{"formula": "KIrPtSiAs", "sg": "Imm2, orthorhombic", "xc": "r2SCAN meta-GGA", "net magnetic moment μ [μB per atom]": 0.00}
{"formula": "CsCuTe", "sg": "P2_13, cubic", "xc": "HSE06 hybrid DFT", "calculated band-gap energy [eV]": 2.29}
{"formula": "CsRh3O6", "sg": "P41", "xc": "r2SCAN meta-GGA", "calculated band-gap energy [eV]": 0.00}
{"formula": "In32GeBi30Te", "sg": "Pmm2, orthorhombic", "xc": "r2SCAN+rVV10", "bulk modulus [GPa]": 35}
{"formula": "TiMo2Au", "sg": "P4_2/mmc, tetragonal", "xc": "r2SCAN meta-GGA", "bulk modulus [GPa]": 218}
{"formula": "nickel metasilicate", "sg": "R-3, rhombohedral", "xc": "r2SCAN meta-GGA", "bulk modulus [GPa]": 243}
{"formula": "Co15Ga16Sn", "sg": "Fm-3m, cubic", "xc": "r2SCAN meta-GGA", "shear modulus of elasticity [GPa]": 66, "Young's modulus of elasticity [GPa]": 176}
{"formula": "Li2HoYTe4(31-1)", "sg": "P2/m, monoclinic", "xc": "r2SCAN meta-GGA", "surface energy γ [J/m2]": 0.34}